First-principles data

## Mn5Fe2Co7 (space group P4/mmm)
PET-OMat-S (machine-learned potential) results
K_0: 163 GPa